DFT results

DD-RSH-CAM gives monoclinic Ba2CPNBr2 (Cm, monoclinic) a calculated electronic band gap of 4.66 eV.
HSE06 gives scheelite-type barium molybdate (I4_1/a, tetragonal) a calculated electronic band gap of 5.52 eV. In experiments on BaMoO4 (I41/a), the optical gap is 4.47 eV (scheelite, powder, ball-milled 30 min at 850 rpm, crystallite size 27 nm, UV-Vis absorption).
PBEsol predicts that LaSc3P4 (Cmmm) has a calculated electronic band gap of 0.00 eV.
GLLB-SC predicts that orthorhombic SiS2 (Ibam) has a calculated electronic band gap of 5.12 eV.
HSE06 gives Y2PdAl (Amm2) a calculated electronic band gap of 0.00 eV.
r2SCAN predicts that orthorhombic Mg3ZnS2Te2 (Pmm2, orthorhombic) has a calculated electronic band gap of 1.90 eV.
M05-2X predicts that trigonal MgCdTe2 (P-3m1, trigonal) (superlattice, 1/1 stacking) has a calculated electronic band gap of 3.06 eV.
M08-SO gives tetragonal SrCdBiH (P4/nmm, tetragonal) a calculated electronic band gap of 2.81 eV.